Computed values

1. metal-ferroelectric-metal stack of (111)-oriented Pca2_1 HfO2 and Ni(111) electrodes at zero bias, 6 cation planes thick, fcc Ni strained to fit the film, abrupt single-domain model, polarization counted from cubic fluorite, at the interface that the polarization points away from: r2SCAN+rVV10 (remark: not checked against measurements) areal density of O(film)–Ni(electrode) contacts 13.4 per nm², shortest distance from a film oxygen atom to an electrode nickel atom 1.94 Å, average length of interfacial contacts between O atoms of the film and Ni atoms of the electrode 2.04 Å, areal density of Hf(film)–Ni(electrode) contacts 31.2 per nm², shortest distance from a film hafnium atom to an electrode nickel atom 2.88 Å, average length of interfacial contacts between Hf atoms of the film and Ni atoms of the electrode 3.19 Å